transition-state theory on CCSD(T)//PBE0-D3(BJ) run on gas-phase reaction In(OEt)3 + H2O → In(OH)(OEt)2 + EtOH (remark: not checked against measurements; the saddle lies below the separated products; the reactants first form a complex; the barrier from the reactants' complex may be much higher) finished: log10 of the rate per molecule in s⁻¹ under 100 Pa of the co-reactant (300 °C) = 6.4, log10 of the rate per molecule in s⁻¹ under 100 Pa of the co-reactant (400 °C) = 5.8
r²SCAN+rVV10//rev-vdW-DF2 run on O adatom on Si-terminated CoSi₂(111) (remark: the same calculation in rev-vdW-DF2 missed its lab check) finished: formation energy (against H2O(g) and H2(g)) = -0.13 eV
r²SCAN on HSE06 geometries run on monoclinic ordered Hf₀.₅Zr₀.₅O₂ in Pc, No. 7, substitutional titanium impurity at the hafnium site (Ti_Hf), polar orthorhombic phase, Hf and Zr in alternate (001) planes, charge +1, spin 1/2, about C1 symmetry, nucleus: O with 2 Hf at 2.06 to 2.12 Å and 1 Zr at 2.18 Å, 2.72 Å from the atom with the most spin (remark: a lower, rearranged state exists; in a test radical the isotropic part was over 25% off the all-electron value) finished: isotropic ¹⁷O hyperfine coupling a = -8.86 MHz, axial ¹⁷O hyperfine coupling b (A∥ = a + 2b) = -8.63 MHz
optB88-vdW//r²SCAN+rVV10 run on amorphous SiO2 with 4.1 OH per nm², reaction O-H* + HfCl4 → O-HfCl3* + HCl at a full inhibitor layer of 2,2,6,6-tetramethyl-3,5-heptanedione (enol) (bound by Hthd + OH* → C11H19O2* + H2O; 1.4 per nm²), 1.45 nm² cell (remark: not checked against measurements; one patch of a glass that a learned potential made; the reference layer relaxed to a lower form; the slab has a lower form) finished: reaction energy (from the separated reactants to the adsorbed products) = -0.63 eV, reaction energy (from the separated reactants to the separated products) = -0.77 eV
r2SCAN run on zinc-blende Ge₀.₅Si₀.₅ in F4̄3m, No. 216, substitutional nickel impurity at the germanium site (Ni_Ge), modeled as ordered, uncharged defect (remark: rough, as its electronic state depends on the k-points) finished: distance from Ni to Si (the 2 nearest Si) = 2.22 Å, stretching force constant between Ni and Si (the 2 nearest Si) = 7.9 eV/Å², distance from Ni to Si (the 3rd to 4th nearest Si) = 2.24 Å, stretching force constant between Ni and Si (the 3rd to 4th nearest Si) = 6.2 eV/Å²
CCSD(T)//PBE0-D3(BJ) run on gas-phase reaction Al(N(CH3)2)I2 → Al(N(CH3)2)I + I (remark: not checked against measurements) finished: reaction enthalpy at 298 K = 342.7 kJ/mol
HSE06-D3(BJ)//r²SCAN+rVV10 run on rutile SnO₂(110) fluorinated to a coverage of 9.3 F atoms/nm², reaction Sn(hfac)2* + 2 F* → Sn vacancy + SnF2(hfac)2(g) at a top Sn atom (originally bonded to 5 O and 1 F), 1.29 nm² surface cell (remark: not checked against measurements; a state may be metastable; crowded by its periodic images; sensitive to the slab's thickness) finished: desorption energy of the etch product = 2.82 eV
r²SCAN on r²SCAN+rVV10 geometries run on amorphous InGaZnO4 with 6.9 OH per nm², C atom (bonded to 2 H, C and S) of intact adsorbed EtSH, coverage 0.86 per nm² (remark: one small patch, and a learned potential made the glass; the surface is metastable, as it has a lower form) finished: Bader charge of C (ground state) = -0.09 e, Bader charge of C (with the core hole, counting its charge) = -1.08 e, adsorbate's gain of Bader electrons with the core hole (which overstates the charge transfer) = 0.18
HSE06 ΔSCF on r²SCAN+rVV10 geometries run on clean α-Al₂O₃(0001), surface Al atom (bonded to 3 O, and to C of the adsorbate; 0.5 Å above the adsorbate-free surface's top heavy atom; one of 2 alike) beside reacted GaMe3 (split into CH3Ga (on O) and 2 × CH3 (on Al)), adsorbed at an areal density of 0.73/nm² (remark: its lab check passed, but had no case like this; other products may be lower) finished: core-level Al 2p3/2 binding-energy shift (relative to the substrate's own line) = -1.05 eV
scalar-relativistic r²SCAN run on pair of neutral Li and Sc atoms in vacuum, lowest state identified, spin-unrestricted SCF finished: net number of unpaired spins (0.7 Å apart) = 2, net number of unpaired spins (0.8 Å apart) = 2, net number of unpaired spins (0.9 Å apart) = 2, net number of unpaired spins (1 Å apart) = 2, net number of unpaired spins (1.1 Å apart) = 2, net number of unpaired spins (1.2 Å apart) = 2
ωB97M-V/SMD//B3LYP-D4 run on second transition state in the aqueous cleavage of the Si-Si bond of Si(AsH2)(SiH3)(OH)-SiH3 (a cluster model of silicon with arsenic) by HF2⁻, 3 further explicit waters, etchant at 1 mol/L, associative path; at this point: Si-Si breaks finished: Si-Si Wiberg bond order (bond to the leaving group) = 0.15, intrinsic atomic orbital charge on the central Si = 1.15 e, intrinsic atomic orbital charge on the leaving Si = -0.26 e
RPBE run on cubic germanium (Ge) in Fd3̄m, No. 227, tensile loading in the [211] direction, uniaxial stress state finished: true tensile stress (at 1% tensile strain) = 1.05 GPa, true tensile stress (at 2.5% tensile strain) = 2.55 GPa, true tensile stress (at 5% tensile strain) = 4.82 GPa, true tensile stress (at 7.5% tensile strain) = 6.69 GPa, true tensile stress (at 10% tensile strain) = 8.27 GPa, true tensile stress (at 12.5% tensile strain) = 9.55 GPa